orthorhombic Cu₄Al [Cmmm] | r2SCAN | density: 6.881 g/cm³ | mean distance to the nearest neighbour: 2.430 Å | lattice constant a: 4.056 Å | lattice constant b: 8.193 Å | lattice constant c: 4.084 Å | mean distance from the Cu site to its 11 nearest neighbours: 2.631 Å
rhombohedral NbMo₆ [R-3m] | r2SCAN (remark: without LO-TO splitting) | highest zone-center phonon: 243 cm⁻¹
orthorhombic Sc₂ZrGa [Pmm2] | PBEsol | volume: 20.5 Å³ per atom
trigonal SnCdZnO₃ [P-3m1] | PBEsol | volume: 12.7 Å³ per atom
tetragonal Ta₈In [I4/mmm], fixed Ta₈Al cell | AM05 | density of states within about 0.2 eV of the Fermi level: 0.962 states/eV per atom
monoclinic ordered LiGaSe₁.₅Te₀.₅ [C2], under biaxial strain of +2% in the (010) plane | PBEsol | volume: 24.8 Å³ per atom
Pt2Mo-type VNi₂, under biaxial strain of +1.6% in the (010) plane | HSE12s | density of states within about 0.2 eV of the Fermi level: 0.644 states/eV per atom | mean Fermi velocity: 4.719 10⁵ m/s | energy relative to the unstrained cell: 3.571 meV/atom | mean in-plane stress, positive in tension: 3.150 GPa
orthorhombic CrAu₅ [Cmmm], under biaxial strain of -0.75% in the (001) plane | r2SCAN-L | density of states within about 0.4 eV of the Fermi level: 0.349 states/eV per atom | largest spin moment on one atom: 3.805 μB
VPdNi2Ge2 [P4mm] | SevenNet-0 (machine-learned potential) | elastic constant C11: 150.4 GPa | elastic constant C12: 134.0 GPa | elastic constant C13: 110.6 GPa | elastic constant C33: 192.1 GPa | elastic constant C44: -16.60 GPa
tetragonal TiTa₂W₅ [I4/mmm] | EAM (force field) | shear modulus (Hill average): 114.1 GPa | Young's modulus (Hill average): 296.0 GPa | elastic constant C11: 373.5 GPa | elastic constant C12: 178.6 GPa | elastic constant C13: 181.5 GPa | elastic constant C33: 359.2 GPa
tetragonal NaAg₄Br₅ [I4/mmm], under biaxial strain of +0.8% in the (001) plane | PBEsol | calculated band gap: 0.73 eV
CsKPdCl4 [Pmmm] | r2SCAN | volume: 33.4 Å³ per atom
tetragonal HfAu₂ [I4/mmm] | PBEsol | bulk modulus: 179 GPa
monoclinic Ba₂LaZrO₆ [C2/m], at p = 8 GPa | r2SCAN+SOC | volume: 15.7 Å³ per atom
tetragonal TaWMo₃ [I4mm] | LAK | density of states within about 0.2 eV of the Fermi level: 0.324 states/eV per atom
orthorhombic SrHg₂ [Cmmm] | r2SCAN-L (remark: doubtful: the cell's symmetry or starting geometry may have kept it from a lower structure) | density of states within about 0.4 eV of the Fermi level: 0.602 states/eV per atom